First-principles data

Formula  Space group  Case  Theory  Remark  Result
oxygen interstitial close to the amorphous La2O3/amorphous SiO2 interface  -  5.3 Å deep in the a-La2O3 layer measured from interface 1, with bonds to 3 La and 1 O when charged +2, and to 4 La when charged -2  TASK  one site in one model; a metastable level in HSE06; includes a wider rearrangement of the stack; the defect moves or rebonds away from this site; the same calculation in HSE06 missed its lab check  transition level above valence band of amorphous La2O3 (-1/-2) 0.31 eV
formation of the loosely bound complex SnCl3(PH3)⁻ and a free Cl atom by DEA to SnCl4(PH3) in the gas phase  -  -  CCSD(T)//ωB97X-D3(BJ)  not checked against measurements  thermochemical threshold energy at 0 K -0.68 eV
free-standing wurtzite (P6_3mc) AlN(0001) slab with 6 cation layers  -  2 × 2 in-plane supercell, 1 N³⁻ added at the face P points toward and 1 removed at the opposite face, per 33 Å²  PBEsol on r²SCAN+rVV10 geometries  not checked against measurements; unsure, as the film's gap is nearly or fully closed in r2SCAN+rVV10; the bare film is only metastable  energy change from the bare film (per pair of charges put on the faces, negative if favorable) -1.657 eV
the second transition state in the aqueous cleavage of the Si-C bond of Si(OH)3-CF3 (a cluster model of a low-k film, as made or after a plasma) by water  -  3 further explicit waters, in pure water, associative path; at this point: Si-C breaks and 2 H transfers  B3LYP-D4/C-PCM  -  Si-C distance (bond to the leaving group) 2.929 Å; magnitude of the imaginary frequency 132 cm-1
Al in place of Hf in the a-HfO2 stack between TiN(001) electrodes  -  in a-HfO2, 3.2 Å from the outermost electrode plane of interface 1, 1N+5O coordination, 8.6×10¹³ cm⁻²  LAK  one site in one model; the defect moves or rebonds away from this site  number of Bader electrons that the electrode gains from the defect -0.50; Bader charge of the Al atom 2.59 e
amorphous oxide with a metal composition of In:Ga:Zn = 3:2:1  -  O atom (bonded to 3 In and 1 Ga; 3.53 Å from the defect) at interstitial H (charge +1; as a hydroxyl; nearest metals Ga at 2.4 Å, Zn at 2.7 Å, In at 2.7 Å, Ga at 2.8 Å and In at 3.2 Å)  r2SCAN  not checked against measurements; a learned potential made the glass; without the cell's charged background, about 0.2 eV higher per unit of positive charge; with the core hole its sign may differ  initial-state O 1s binding-energy shift (relative to its element's mean in the defect-free film) 0.36 eV; initial-state O 1s binding-energy shift (relative to the same atom without the defect) 0.34 eV
clean Ir(100) surface after uptake of 13.6 N atoms/nm²  -  reaction NH3(g) → N(surface) + 3/2 H2(g), cell area 1.18 nm²  RPBE//r²SCAN+rVV10  r2SCAN+rVV10 missed its lab check; a rebuilt layer, which a real surface needn't reach  mean reaction energy (from zero up to this coverage) 1.63 eV
*HCOOH → *HCOO + *H on CH2CHCH2*-precovered Rh(111), 3.0 CH2CHCH2* nm⁻²  -  A = 1.01 nm²  harmonic transition-state theory on RPBE//rev-vdW-DF2  the reactant is unbound in this method, so this means little  log10 of the forward rate constant in s⁻¹ (200 °C) 11.7; log10 of the forward rate constant in s⁻¹ (300 °C) 12.0; log10 of the forward rate constant in s⁻¹ (400 °C) 12.1
monoclinic HfO2  P21/c  Rh on Hf's site, charge 0, spin 1/2, about C1 symmetry, nucleus: O with 3 Hf at 2.08 to 2.13 Å, 2.67 Å from the atom with the most spin  HSE06  -  isotropic ¹⁷O hyperfine coupling a -19.5 MHz; axial ¹⁷O hyperfine coupling b (A∥ = a + 2b) -10.4 MHz; quadrupole coupling eQVzz/h of ¹⁷O 1.06 MHz; field-gradient asymmetry η 0.59; net spin on the atom (in its Voronoi cell) 0.062 electrons; net s spin on the atom (in its PAW sphere) 0.003 electrons
amorphous In-Zn-O with In:Zn = 1:5  -  O atom (bonded to 4 Zn; 2.97 Å from the defect) (the higher in shift of 2 such) at an O vacancy holding one H (charge +1; as H on metal; the missing O was bonded to 4 Zn; nearest metals Zn at 1.9 Å, Zn at 2.0 Å, Zn at 2.0 Å, Zn at 2.6 Å and In at 3.0 Å)  r2SCAN  not checked against measurements; a learned potential made the glass; without the cell's charged background, about 0.2 eV higher per unit of positive charge; with the core hole its sign may differ  initial-state O 1s binding-energy shift (relative to its element's mean in the defect-free film) 0.51 eV; initial-state O 1s binding-energy shift (relative to the same atom without the defect) 0.18 eV
gas-phase reaction MoOF4 + Si(NH2)4 → Mo(NHSi(NH2)3)(OH)F4  -  second reactant: a molecular model of an amino group; surface modeled: silicon nitride  ωB97X-D3(BJ)  the new group bends back onto the metal, which a surface may not allow; a species has a lower, rearranged form  Hirshfeld charge on the Mo in the product 0.99 e
RhAl  Pm-3m  under uniaxial tension along [100], all other stress components relaxed  r2SCAN  -  transverse strain (perpendicular to the load and to [010], at 1% tensile strain) -0.3 %; transverse strain (perpendicular to the load and to [010], at 2.5% tensile strain) -0.8 %; transverse strain (perpendicular to the load and to [010], at 5% tensile strain) -1.7 %; transverse strain (perpendicular to the load and to [010], at 7.5% tensile strain) -2.5 %; transverse strain (perpendicular to the load and to [010], at 10% tensile strain) -3.2 %; transverse strain (perpendicular to the load and to [010], at 12.5% tensile strain) -3.9 %
gaseous LaCl2(NHtBu)  -  name: (tert-butylamido)dichlorolanthanum  ωB97M-V//ωB97X-D3(BJ)  -  change in the cation's energy on relaxing from the neutral's geometry (the cation is rearranged) -0.78 eV; change in the anion's energy on relaxing from the neutral's geometry -0.09 eV
dissociation of adsorbed Si2H6 to adsorbed SiH3SiH2 and H on Ru(0001) with 2.5 preadsorbed acetylacetonate ligands per nm²  -  1.59 nm² cell, acac: acetylacetonate  harmonic transition-state theory on RPBE//rev-vdW-DF2  an adsorbate has partly split; an adsorbed state may be short-lived; it may split as it lands  log10 of the forward rate constant in s⁻¹ (200 °C) 13.0; log10 of the forward rate constant in s⁻¹ (300 °C) 13.1; log10 of the forward rate constant in s⁻¹ (400 °C) 13.1
wurtzite AlN alloyed with Ca and Ti at 16.7% and 16.7% of the cation sites, respectively  -  (0001) film, -1% biaxial strain, Al32Ca8Ti8N48 SQS cell, homogeneous polarization switching via the h-BN-like structure  r²SCAN+rVV10  -  volume per cation site (at the transition state) 20.60 Å³; c/a ratio (at the transition state) 1.428; computed band gap (at the transition state) 0.85 eV
zircon (ZrSiO4)  -  vacancy–P complex (VO–PSi), charge 0, spin 1/2, about Cs symmetry, nucleus: Zr with 7 O at 2.15 to 2.29 Å, with the most spin  DD-PBE0 on HSE06 geometries  -  net spin on the atom (in its Voronoi cell) 0.486 electrons